DFT results

r2SCAN+rVV10 predicts that CuCoSe2 (P-4m2) (remark: not the ground state) has a calculated band-gap energy of 0.00 eV. DFT (PBEsol) predicts that Fe4AlSi3 (P4/mmm) (-0.8% biaxial strain in the (100) plane) has a volume of 10.3 Å^3/atom. DFT (PBEsol) gives intermetallic Fe₇Pd (No. 139) a volumetric mass density of 8.803 g cm⁻³, an average nearest-neighbour interatomic distance of 2.454 Å, an a of 4.031 Å, a lattice constant c of 11.55 Å and an average distance from the Pd site to its 8 nearest neighbors of 2.520 Å. rev-vdW-DF2 gives NbPt₃S₄Se₄ (No. 187) an E_form of -0.18 eV atom⁻¹. DFT-LDA predicts that the zirconium nickel antimonide ZrNi₂Sb (No. 225) has a N(E) within ~0.2 eV of EF of 0.356 states/eV per atom and an average Fermi velocity of 6.177 10⁵ m/s. DFT (r2SCAN) gives CoP₄Rh₃S₄ (No. 146) an E_form of -0.78 eV atom⁻¹. PET-OMat-S (machine-learned potential) gives intermetallic Ti₃Mo₅ (No. 123) a volume of 15.8 Å^3/atom. DFT (r2SCAN) predicts that cubic GeSe has an E_form of -0.14 eV atom⁻¹. Measurements on GeSe (Pnma) find a formation enthalpy of -50.3 kJ/mol, or -0.26066 eV/atom (298.15 K). PET-OMat-S (machine-learned potential) predicts that intermetallic RuNi₆Pd₂ (No. 71) has a minimum optical phonon frequency ω_min at the Γ point (imaginary modes negative) of 112.5 cm-1. rVV10 predicts that C₁₈H₁₉Cl₂FeN₆O₃S₂ (No. 9) (remark: doubtful: the run may have ended in a false, metastable or unconverged electronic or spin state) has a G_VRH of 5.62 GPa, an aggregate Young's modulus Y (VRH) of 15.02 GPa and a maximum site-projected spin moment of 3.638 μ_B. DFT-LDA gives the cobalt iron bismuth oxide CoFeBi₂O₈ (No. 65) (remark: doubtful: the run may have ended in a false, metastable or unconverged electronic or spin state) a N(E) within ~0.4 eV of EF of 0.539 states/eV per atom, a spin polarisation near the Fermi level of -53.15 % and a maximum site-projected spin moment of 1.960 μ_B. DFT (PBEsol) predicts that the cadmium hafnium fluoride CdHfF₆ (No. 123) has a volume of 19.6 Å^3/atom.